1. SiHBr2(ads) on Mo5Si3(110) with Si termination: r²SCAN+rVV10//rev-vdW-DF2 (remark: the same calculation in rev-vdW-DF2 missed its lab check) formation energy (against HBr(g), SiH4(g) and H2(g)) -3.38 eV
2. vitreous GeSe2, reaction Se-Se + HBr → Se-Br + H-Se of one molecule with one Se-Se bond, at one 2.35 Å bond picked as typical, with the attacked Se bonded to 1 Se and 1 Ge, and the leaving Se to 1 Se and 1 Ge at an angle of 91° to the bond, in the product: r²SCAN+rVV10 (remark: a learned potential made the glass) Bader charge of the attacked Se -0.09 e, Bader charge of the leaving Se -0.13 e, Bader charge of the molecule's Br -0.31 e, Bader charge of the transferred H -0.02 e